First-principles data

Q: What does the mean of r²SCAN and BEEF-vdW give for oxygen adsorbed on Cu(111) after dosing 1000 L O2 at 250 K (remark: a bulk oxide is more stable; a saddle wasn't confirmed)?
A: The adsorption energy E_ads of the final O adatoms is -1.55 eV and the average oxygen chemisorption energy is -1.61 eV.

Q: What does r²SCAN (CP2K, on a learned potential's structure, mesh ang: 28, transmission mesh ang: 130) give for Mo Σ5(310) GB + O_i (site 1, ×2 cell)?
A: The specific grain boundary resistance is 0.916 fΩ m².

Task: estimate the HSE06 (our DFT code, unrelaxed) result for the P impurity occupying Si site 2 in layer 4 of an amorphous Ti0.50(Si,Ge)0.50 contact to Si0.5Ge0.5 (1 Ge and 3 Si neighbors, wide sample 3).
Answer: energy of segregation from the bulk -0.86 eV and electron Schottky barrier shift ΔφBn -0.393 eV

Q: What does r²SCAN give for interstitial C in an amorphous Ti0.62Si0.38 contact film on Si (site 1, coordinated to 3 Ti, sample 2)?
A: The volume increase due to the dopant is 7.61 Å³, the residual energy after dopant removal is 0.00041 eV and the magnitude of the irreversible volume change left after dopant removal is 0.079 Å³.

Q: What does CCSD(T) (PySCF, basis: def2-TZVPD) give for the insertion of SiHCl into FH2Si-NH2?
A: The insertion barrier ΔE‡ is -21.41 kJ mol⁻¹.

Task: estimate the r²SCAN (VASP, relaxed) result for B for Si in plane 2 (site 5, with 4 Si as neighbours) at a contact of amorphous Ti0.50Si0.50 on Si, wide sample 6.
Answer: energy of segregation from the bulk -0.67 eV, electron Schottky barrier shift ΔφBn 0.158 eV and volume increase due to the dopant -13.4 Å³

Task: estimate the HSE06 (VASP, on a learned potential's structure, mesh: 2) result for Si migration along the Si²⁺–O–Si⁴⁺ path at the Si(001)/SiO2 interface (model A, across-type path 19, Si–O–Si angle 144°).
Answer: formation energy referenced to the atom in crystalline Si 4.39 eV

Task: estimate the LDA (VASP, on a learned potential's structure, mesh ang: 32) result for a Σ3(111) boundary in rhodium containing an interstitial sulfur impurity at site 1.
Answer: per-defect segregation energy -0.35 eV